First-principles data

Compound & Space group & System & Method & Remark & Result \\
\hline
bare Ru(0001) & - & bis(acetylacetonato)dicarbonylruthenium adsorbed on a full inhibitor layer of (dimethylamino)trimethylsilane (bound by SiMe3(NMe2) → SiC5H14N* + ½ H2; 1.9 per nm²), less one molecule per cell,, 1.57 nm² cell & r²SCAN+rVV10 & - & minimum interatomic distance between C of the adsorbed molecule and Ru of the substrate surface 1.89 Å; minimum interatomic distance between O of the adsorbed molecule and Ru of the substrate surface 2.03 Å; height of the precursor Ru atom above the topmost heavy atom of the undisturbed layer -1.7 Å; Q$_{Bader}$(adsorbate) -1.51 e \\
amorphous In-Ga-Zn oxide (In:Ga:Zn = 3:1:1) & - & Ga atom (bonded to 4 O; 3.97 Å from the defect) at an O vacancy (charge +2; the missing O was bonded to 2 In, 1 Ga and 1 Zn; nearest metals Zn at 2.1 Å, In at 2.5 Å, In at 2.5 Å, Ga at 2.7 Å and In at 3.5 Å) & r2SCAN & such values missed their lab check; a learned potential made the glass; includes a lasting rearrangement of the glass; the sign means little, as η is near 1 & ⁷¹Ga C_Q 18.9 MHz; electric field gradient asymmetry parameter 0.90 \\
4H-SiC & P63mc & vacancy of C next to interstitial H, 4H polytype, charge 0, spin 1/2, on the quasi-cubic site of C, about Cs symmetry & DD-PBE0 on HSE06 geometries & - & total spin-up minus spin-down population of the C atoms 0.26 electrons; total spin-up minus spin-down population of the H atoms 0.15 electrons; total spin-up minus spin-down population of the Si atoms 0.59 electrons \\
perovskite-phase CaTiO$_3$ & - & (111) film at +2% biaxial strain, space group Pc, pseudocubic axes a ≤ b ≤ c & r²SCAN+rVV10 & not checked against measurements; the cell is polar, so this may be a frozen ferroelectric's response & polarization estimated from nominal ionic charges 13.5 μC/cm² \\
Mo at the Σ5 symmetric tilt grain boundary on the (210) plane with [001] tilt axis in fcc Cu & - & areal solute density 1/0.86 nm⁻² & r2SCAN & not checked against measurements & solute segregation energy at the as-cleaved fracture surface, no redistribution to more stable sites, relative to a substitutional site in bulk Cu (negative means attraction to the surface) 0.39 eV \\
amorphous In-Ga-Zn oxide (In:Ga:Zn = 2:1:1) & - & Ga atom (with a share of the trapped electrons; neighbours O at 1.88, 1.89 and 1.99 Å; nearest metal In at 2.80 Å; 1.66 Å from the defect) at an O vacancy (charge 0; the missing O was bonded to 2 In, 1 Ga and 1 Zn; nearest metals Ga at 1.7 Å, In at 2.0 Å, In at 2.2 Å, Zn at 2.2 Å and Zn at 3.1 Å) & r2SCAN & such values missed their lab check; a learned potential made the glass; it may ionize in a larger cell & ⁷¹Ga C_Q 14.9 MHz; electric field gradient asymmetry parameter 0.28 \\
amorphous ternary oxide containing indium and zinc in a mole ratio of 1 to 1 & - & O atom (bonded to 1 In and 2 Zn at 1.90 to 2.16 Å), quenched structure 4, no defects & r2SCAN & such values missed their lab check; a learned potential made the glass & ¹⁷O C_Q -2.74 MHz; electric field gradient asymmetry parameter 0.66 \\
monoclinic P21/c HfO$_2$ with 6.25% cation-site Al doping and 1.56% of O sites vacant for charge compensation & - & film constrained in plane to the (001) net of the polar phase, biaxially strained by +3%, own lowest-energy orientation, alloy modeled by one Hf$_{30}$Al$_2$O$_{63}$ SQS & r²SCAN+rVV10 & - & ECN(Al) 5.0; average first-shell bond length of Al 1.919 Å; ECN(Hf) 6.5; average first-shell bond length of Hf 2.122 Å; ECN(O) 3.3; average first-shell bond length of O 2.110 Å \\
alpha-Al2O3 & R-3c & Cd on Al's site, net spin 2 μB at charge +1 and 1 μB at charge 0 & DD-r²SCAN & such barriers missed their lab check, and real ones can be far lower & classical hole-capture energy barrier from the crossing of the configuration-coordinate curves, initial charge 0 0.17 eV; Marcus activation energy for hole capture by the defect in charge state 0 0.09 eV \\
CH$_4$ on an initially clean (100) surface of MgO & - & undissociated, 0.71 molecules/nm² & rev-vdW-DF2//r²SCAN+rVV10 & - & electronic adsorption energy ΔE$_{ads}$, exothermic negative -0.12 eV \\
shorted MIM capacitor with a wurtzite GaN(0001) dielectric and Al(111) electrodes & - & 8 cation planes thick, fcc Al strained to fit the film, single domain & PBEsol in Quantum ESPRESSO on r²SCAN+rVV10 geometries & the same calculation in HSE06 missed its lab check; an electrode reconstructed; an interface reacted; sensitive to the k-mesh; in GaN, electron barriers came out too high and hole barriers too low & n-type Schottky barrier with polarisation pointing away from the interface 0.41 eV; electron barrier Φ$_e$ at the interface with positive bound polarization charge 0.54 eV; p-type SBH (polarization away from the interface) 1.53 eV; p-type Schottky barrier with polarisation pointing towards the interface 1.40 eV \\
amorphous-phase Ga$_2$O$_3$ & - & reaction Ga-O + H2O → Ga-OH + H-O of one molecule with one Ga-O bond, final state of the reaction at one typical site: 1.84 Å bond, attacked Ga with 5 O neighbors, leaving O with 3 Ga neighbors, angles to the bond 99° and 129° & r²SCAN+rVV10 & a learned potential made the glass; other bonds change too; the attacked bond doesn't fully break & d(Ga–O) between the attacked and leaving atoms 2.02 Å; distance from the molecule-derived O to the attacked Ga site 1.93 Å; distance d(O–H) between the molecule's O and the H being transferred 3.19 Å; distance between the leaving O and the transferred H 0.98 Å \\
gallium mononitride (GaN) & - & Ga vacancy neighboring O incorporated on the N sublattice, charge -2, Cs symmetry, local vibrational mode: the only one, in a phonon gap & PBEsol at r²SCAN's lattice & its lab check passed, but had no case like this & harm. freq. 345 1/cm \\
bulk PbF2 & Fm-3m & etch reaction PbF2(s) + Hacac(g) → PbF(acac)(g) + HF(g) & RPBE//r²SCAN+rVV10 & only r2SCAN+rVV10 has a lab check's verdict & overall reaction energy, normalised to the number of atoms removed 1.28 eV \\
Ta(CO)3 adsorbed on Si-terminated TaSi2(10-12) & - & - & rev-vdW-DF2 & - & q$_{Bader}$(ads) 0.24 e; adsorption-induced work function change at a coverage of one adsorbate per 1.53 nm² 0.19 eV; largest harmonic frequency of the adsorbed species 1978 1/cm \\
boron monophosphide (BP) & F$\bar{4}$3m, no. 216 & non-dissociated screw dislocation, Burgers vector 1/2⟨110⟩, line along ⟨110⟩, core structure: shuffle set, in the middle of a six-membered ring, dipole array with cores 16 Å apart & HSE06 on r²SCAN geometries & this method missed its lab check & highest occupied level relative to the bulk VBM (bulk band gap 1.96 eV) 0.19 eV; energy of the lowest empty state with respect to the top of the bulk valence band, at a bulk energy gap of 1.96 eV 1.51 eV \\
gas-phase reaction SiCl2 → SiCl + Cl & - & - & a collision-limit estimate on ωB97M-V//PBE0-D3(BJ) & not checked against measurements & upper-bound log10 k(p→∞) at 200 °C, with k in s⁻¹ -32.7; upper-bound log10 k(p→∞) at 300 °C, with k in s⁻¹ -24.2; upper-bound log10 k(p→∞) at 400 °C, with k in s⁻¹ -18.2 \\
gas-phase reaction [Y(SiMe3)3]2 → 2 Y(SiMe3)3 & - & - & ωB97M-V//PBE0-D3(BJ) & not checked against measurements & enthalpy change of dissociation at 298 K 378.4 kJ/mol; reaction free energy at 298 K and 1 bar 296 kJ/mol; reaction free energy at 500 K and 1 bar 244 kJ/mol; reaction free energy at 700 K and 1 bar 195 kJ/mol \\
methylated amorphous SiO2 (a model of SiOCH), with 2.8 Si-CH3 and 1.4 OH per nm², carrying the product of O-H* + Ru(EtCp)2 → O-Ru(EtCp)* + EtCpH & - & reaction Ru(EtCp)* + H2 → RuH* + EtCpH, 1.45 nm² supercell & r²SCAN+rVV10 & one patch of a glass that a learned potential made; the precursor's own reaction is doubtful; the slab may have a lower form & length of the new Ru-H bond in the product 1.57 Å \\
Al(CH$_3$CH(CH$_2$)CH$_3$)2Cl adsorbed on the Al/Ni-terminated NiAl(110) surface & - & - & optB88-vdW//rev-vdW-DF2 & the same calculation in rev-vdW-DF2 missed its lab check & adsorbate binding energy (negative = attractive) -1.66 eV; formation energy referenced to solid Al and gas-phase CH$_4$, HCl and H$_2$ 2.11 eV \\
MoONCl$_2$* decomposition to MoONCl* + Cl* over Mo/N-terminated β-Mo$_2$N(001) & - & - & rev-vdW-DF2 & this method missed its lab check & forward activation barrier from the adsorbed reactant 0.15 eV \\
gas-phase ion-pair formation e⁻ + MoCpMe2 → MoMe2⁺ + Cp⁻ + e⁻ & - & - & B2GP-PLYP-D3(BJ)//ωB97X-D3(BJ) & not checked against measurements; a ground state's spin is unsure & thermodynamic energy threshold E$_{thr}$ at 0 K 9.00 eV \\
amorphous indium gallium zinc oxide with an atomic ratio of In:Ga:Zn = 2:2:1 & - & Ga atom (bonded to 5 O at 1.87 to 2.14 Å), quenched structure 6, no defects & HSE06 on r²SCAN geometries & such values missed their lab check; a learned potential made the glass & ⁷¹Ga C_Q -11.6 MHz \\
Ga-doped antipolar orthorhombic Pbca Hf$_{0.5}$Zr$_{0.5}$O$_2$ with 6.25% Ga on the cation sites and 1.56% charge-compensating O vacancies on the O sites & - & cell and ions relaxed to zero stress, single Hf$_{15}$Zr$_{15}$Ga$_2$O$_{63}$ SQS cell & r²SCAN+rVV10 & not checked against measurements & theoretical bandgap energy (counting any defect levels) 4.1 eV \\
pristine W(110) & - & surface W atom (bonded to 10 W, and to Mo of the adsorbate; level with the adsorbate-free surface's top heavy atom; one of 2 alike) beside the adsorbed product of the step MoCl3* → MoCl2* + Cl* (earlier: MoCl5 dissociates at its bond to Cl, then the fragment gives Cl to the face), at a coverage of 0.88/nm² & PBEsol ΔSCF on r²SCAN+rVV10 geometries & its lab check passed, but had no case like this; one Cl had left the Mo atom beforehand, which the equation doesn't show; the product may have lower forms & W 4f7/2 BE (vs. E$_F$, one-point calibration to experiment) 31.05 eV; tungsten 4f7/2 core-electron binding energy shift (ΔCEBE) from the same level in the substrate -0.34 eV \\
Si(100)-(2×1), with one OH and one H on each dimer, and every OH on the same side of the row & - & band of the O-H stretch of OH bonded to Si (2 modes per cell) at the reacting site before the step O-H* + Hf(NEtMe)4 → O-Hf(NEtMe)3* + HNEtMe, 1.2 nm² cell & r²SCAN+rVV10 & not checked against measurements; this method's intensities are noisy on Si and Ge, and weak ones by twofold or more & infrared intensity I$_⊥$ (per cell, field perpendicular to the surface plane) 43 km/mol \\
bare Mo(110) & - & O atom (bonded to C, and to 2 Mo of the surface) of intact adsorbed RuCpEt(CO)2, coverage 0.89 per nm² & RPBE ΔSCF on r²SCAN+rVV10 geometries & its lab check passed, but had no case like this & O 1s BE (vs. E$_F$, one-point calibration to experiment) 531.41 eV \\
gaseous GaMeF⁻ & - & anion of: fluoro(methyl)gallium & ωB97M-V//ωB97X-D3(BJ) & - & ground-state multiplicity 1 \\
ZrO$_2$($\bar{1}$11) (monoclinic, hydroxylated, bridging OH at 4.5 nm⁻²) & - & surface Zr atom (bonded to 6 O; 1.4 Å below the adsorbate-free surface's top heavy atom) beside the adsorbed product of the step OH* + MeSO3H → O3SMe* + H2O, at a coverage of 0.75/nm² & HSE06 ΔSCF on r²SCAN+rVV10 geometries & its lab check passed, but had no case like this; its calibration, in a metal, may not carry over; the product may have lower forms; less sure for a transition metal in a compound & Zr 3d5/2 binding energy (referenced to the vacuum level of the adsorbate-free surface, calibrated to one measured line) 186.55 eV \\
pristine Rh(111) & - & C atom (in C4H4S; bonded to H, C and S, and to Rh of the surface) of reacted thiophene (rearranged), at a coverage of 1.01/nm² & r²SCAN on r²SCAN+rVV10 geometries & other products may be lower & Q$_{Bader}$ of C (ground state) -0.15 e; Bader charge of C with the core hole (hole charge included) -1.09 e; increase in the adsorbate's Bader electron population with the core hole (an overestimate of the charge transfer) 0.92 \\
gas-phase conversion of B(CH$_3$)$_3$ to B(CH$_3$)$_2$(OCHO) via protonolysis by HCOOH with release of CH$_4$ & - & - & transition-state theory with Eckart tunneling on CCSD(T)//ωB97X-D3(BJ) & the same calculation in ωB97M-V missed its lab check on rates & log₁₀ of the second-order rate constant (cm³ molecule⁻¹ s⁻¹) in the infinite-pressure limit at 100 °C -21.0; log₁₀ of the second-order rate constant (cm³ molecule⁻¹ s⁻¹) in the infinite-pressure limit at 200 °C -19.8; log₁₀ of the second-order rate constant (cm³ molecule⁻¹ s⁻¹) in the infinite-pressure limit at 300 °C -19.0; log₁₀ of the second-order rate constant (cm³ molecule⁻¹ s⁻¹) in the infinite-pressure limit at 400 °C -18.3 \\
F⁻ attack on a SiH$_2$F-GeH$_3$ cluster representing SiGe with Si–Ge bond rupture in aqueous medium & - & 3 added explicit waters, c(etchant) = 1 mol/L, along the associative path & r²SCAN-D4/SMD//B3LYP-D4 & this method missed its lab check; no saddle was found, so a constrained structure stands in for it; in ωB97M-V/SMD it lies below a neighboring minimum, so is no barrier from that side & G(TS1) − G(separated reactants) for Si–F formation at 25 °C 28.9 kJ/mol \\